DFT results

DFT-r2SCAN gives Y5Ir4Pd (space group P4/mmm) an unscreened Drude plasma energy of 4.23 eV, a minimum unscreened plasma energy over polarizations of 3.66 eV, a position of the lowest plasmon resonance of 11.31 eV, a LSPR quality factor −ε′/ε″ (λ = 633 nm) of 0.85, a solar absorptance α_s (opaque) of 37 % and a T_lum (film thickness 10 nm) of 45 %.
DFT-r2SCAN predicts that hexagonal AcAg4Ba (space group P6/mmm, hexagonal) has an unscreened Drude plasma energy of 3.97 eV, a minimum unscreened plasma energy over polarizations of 2.41 eV, a position of the lowest plasmon resonance of 7.78 eV, a LSPR quality factor −ε′/ε″ (λ = 633 nm) of 0.90, a solar absorptance α_s (opaque) of 35 % and a T_lum (film thickness 10 nm) of 42 %.
DFT-r2SCAN predicts that hexagonal AgLuSi (space group P-62m, hexagonal) has an unscreened Drude plasma energy of 1.57 eV, a minimum unscreened plasma energy over polarizations of 1.24 eV, a position of the lowest plasmon resonance of 15.54 eV, a solar absorptance α_s (opaque) of 50 %, a T_lum (film thickness 10 nm) of 25 % and a spectral width of the indefinite-permittivity range of 0.00 eV.
DFT-r2SCAN gives orthorhombic AlMo5Nb6 (space group Immm, orthorhombic) an unscreened Drude plasma energy of 4.56 eV, a minimum unscreened plasma energy over polarizations of 4.24 eV, a position of the lowest plasmon resonance of 15.27 eV, a LSPR quality factor −ε′/ε″ (λ = 633 nm) of 0.14, a solar absorptance α_s (opaque) of 35 % and a T_lum (film thickness 10 nm) of 15 %.